First-principles data

Calculations on the V_O + 2H defect close to the β-Ga₂O₃(-201)/amorphous SiO₂ interface (β-Ga₂O₃, d = 1.0 Å from interface 1) with HSE06 hybrid DFT (remark: one site in one model; this method missed its lab check) yield an isotropic Ga-69 hyperfine coupling constant of the atom with the largest spin density, charge state +1 of 6062.3 MHz.

With HSE06 hybrid DFT, we obtain for oxygen occupying an arsenic lattice site near the interface of Al₂O₃ on As-terminated In₀.₅Ga₀.₅As(001) (site 4.4 Å inside In₀.₅Ga₀.₅As from interface 1, where the upper (001) face of In₀.₅Ga₀.₅As, terminated by As, meets Al₂O₃, with 2 Ga and 2 In nearest neighbours) (remark: one site in one model; this method missed its lab check) an isotropic Ga-69 hyperfine coupling constant of the atom with the largest spin density, charge state 0 of 3397.6 MHz.

With HSE06 hybrid DFT, we obtain for an H-containing As vacancy near the interface of Al₂O₃ on an Ga-terminated GaAs(001) surface (1.7 Å inside GaAs from interface 1, the cation-terminated top GaAs (001) surface capped by Al₂O₃) (remark: one site in one model; the passivant doesn't stay bonded at the defect; its depth differs with its charge; this method missed its lab check) an isotropic Ga-69 hyperfine coupling constant of the atom with the largest spin density, charge state +1 of 797.4 MHz.

With HSE06 hybrid DFT, we obtain for a (V_N + 2H) defect near the interface of Al₂O₃ with the GaN(0001) substrate (distance from interface 1 1.5 Å, within GaN, (0001) Ga-face in contact with Al₂O₃) (remark: one site in one model; this method missed its lab check) an isotropic Ga-69 hyperfine coupling constant of the atom with the largest spin density, charge state 0 of 1273.2 MHz.